Task: estimate the HSE06 result for monoclinic ordered Zn0.5Hg0.5Se0.25S0.5Te0.25 [#6].
Answer: theoretical bandgap energy 0.55 eV

Task: estimate the HSE12s result for rhombohedral Sb [#166] (biaxial ε_∥ = +1.5%, (10-10) plane).
Answer: theoretical bandgap energy 0.00 eV
Experimentally, unstrained Sb (amorphous) has a band gap of 0.1 eV.